According to r2SCAN+U+rVV10, AlMoI2Br4 (Pmc21) has a density of 4.31 g/cm³ and an energy above the convex hull of competing phases of 33 meV atom⁻¹.
At the PBE level, BaMgTiS4 (I-4, No. 82) shows a density of 2.91 g/cm³, an energy above the convex hull of competing phases of 76 meV atom⁻¹ and an atomisation energy per atom of 4.53 eV/atom.
At the r²SCAN level, wolframite-type MgMoO4 (P2/c, No. 13) shows a density of 4.69 g/cm³, an energy above the convex hull of competing phases of 6 meV atom⁻¹ and an atomisation energy per atom of 5.60 eV/atom.
According to r²SCAN, zinc blende Ge0.5Si0.5 has a density of 3.92 g/cm³, an energy above the convex hull of competing phases of 13 meV atom⁻¹ and an atomisation energy per atom of 4.26 eV/atom.
According to r²SCAN, Be2PtS3 (P-4m2) has a density of 5.40 g/cm³, an energy above the convex hull of competing phases of 15 meV atom⁻¹ and an atomisation energy per atom of 4.67 eV/atom.
At the r2SCAN+rVV10 level, NH4Br2 (P4/nmm, No. 129) shows a density of 2.74 g/cm³ and an atomisation energy per atom of 2.94 eV/atom.
At the r2SCAN+U level, Cd2FeSbO6 (R3) shows a density of 6.69 g/cm³ and an energy above the convex hull of competing phases of -3 meV atom⁻¹.
At the r2SCAN+rVV10 level, K2P4S11 (P1) shows a density of 2.28 g/cm³, an energy above the convex hull of competing phases of 34 meV atom⁻¹ and an atomisation energy per atom of 3.44 eV/atom.
According to r²SCAN, Li3GaAl2O6 (C2/m, No. 12) has a density of 4.02 g/cm³, an energy above the convex hull of competing phases of 20 meV atom⁻¹ and an atomisation energy per atom of 5.35 eV/atom.
According to r²SCAN, ZrCo3BeB (P6/mmm, No. 191) has a density of 7.40 g/cm³, an energy above the convex hull of competing phases of 29 meV atom⁻¹, an atomisation energy per atom of 5.35 eV/atom and a D(E_F) of 0.45 per eV per atom.
According to r²SCAN, Li2TiTeO6 (R3) has a density of 4.43 g/cm³ and an atomisation energy per atom of 4.88 eV/atom.
According to r2SCAN+U, KVO3 (C2/c) has a density of 2.70 g/cm³ and an energy above the convex hull of competing phases of 6 meV atom⁻¹. Experimentally, KVO3 (orthorhombic, Pbcm) has a density of 2.848 g/cm³ (calculated from measured cell, X-ray density).
At the PBE level, Gd9O6N5 (P2/m, No. 10) shows a density of 8.38 g/cm³, an energy above the convex hull of competing phases of 78 meV atom⁻¹ and an atomisation energy per atom of 6.35 eV/atom.
At the r²SCAN level, LiGaH4 (P3_121, No. 152) shows a density of 1.77 g/cm³, an energy above the convex hull of competing phases of 17 meV atom⁻¹ and an atomisation energy per atom of 2.44 eV/atom.
According to r²SCAN, LaTiNbO6 (P312) has a density of 5.13 g/cm³, an energy above the convex hull of competing phases of 23 meV atom⁻¹ and an atomisation energy per atom of 6.94 eV/atom.
According to r2SCAN+rVV10, CuNbS3 (C2/m, No. 12) has a density of 4.29 g/cm³, an energy above the convex hull of competing phases of 44 meV atom⁻¹ and an atomisation energy per atom of 4.88 eV/atom.
According to r²SCAN, LiAgO (Cmme) has a density of 5.92 g/cm³ and an atomisation energy per atom of 3.48 eV/atom.
According to PBE, Sc2Ti4Cu3 (I4/mmm, No. 139) has a density of 5.19 g/cm³, an energy above the convex hull of competing phases of 56 meV atom⁻¹, an atomisation energy per atom of 4.55 eV/atom and a D(E_F) of 0.96 per eV per atom.
At the HSE06 level, Rb2PtAs2 (Cmcm) shows a density of 5.63 g/cm³ and an energy above the convex hull of competing phases of 240 meV atom⁻¹.
According to r²SCAN, Cd2P2O7 (P-31m, No. 162) has a density of 4.23 g/cm³, an energy above the convex hull of competing phases of 90 meV atom⁻¹ and an atomisation energy per atom of 4.66 eV/atom. Measurements on Cd2P2O7 (P-1) find a density of 4.965 g/cm³.
At the r2SCAN+rVV10 level, As2S3 (Cm, No. 8) shows a density of 3.17 g/cm³, an energy above the convex hull of competing phases of 33 meV atom⁻¹ and an atomisation energy per atom of 3.21 eV/atom. Experimentally, As2S3 (orpiment, P21/c) has a density of 3.52 g/cm³ (calculated from unit cell, X-ray). Experimentally, As2S3 (phase not stated) has a cohesive energy of 3.32 eV per atom (heats of formation).
According to r2SCAN+rVV10, Mg3I2Cl4 (C2/m, No. 12) has a density of 3.18 g/cm³, an energy above the convex hull of competing phases of 21 meV atom⁻¹ and an atomisation energy per atom of 3.38 eV/atom.
According to r²SCAN, LaCo5As3 (Cmcm, No. 63) has a density of 8.20 g/cm³, an energy above the convex hull of competing phases of 79 meV atom⁻¹, an atomisation energy per atom of 4.44 eV/atom and a D(E_F) of 0.31 per eV per atom.
According to r2SCAN+rVV10, RbBi2IF6 (Imm2, No. 44) has a density of 5.62 g/cm³, an energy above the convex hull of competing phases of 62 meV atom⁻¹ and an atomisation energy per atom of 3.70 eV/atom.